Q: What does r2SCAN ΔSCF on r2SCAN+rVV10 geometries give for a surface Hf atom (bonded to 6 O; 0.8 Å below the adsorbate-free surface's top heavy atom) beside intact adsorbed SiMe3(NHSiMe3) on bare (001) surface of monoclinic HfO₂ (adsorption density 0.95 nm⁻²) (remark: its lab check passed, but had no case like this; the surface is metastable, as it has a lower form; at best metastable, as a reacted form is lower; a bond of the surface opens; less sure for a transition metal in a compound)?
A: The core-level Hf 4f7/2 binding-energy shift (relative to the substrate's own line) is -0.25 eV, the initial-state part of the Hf 4f7/2 shift (relative to the substrate's own line) is -0.38 eV and the final-state (screening) part of the Hf 4f7/2 shift (relative to the substrate's own line) is 0.13 eV.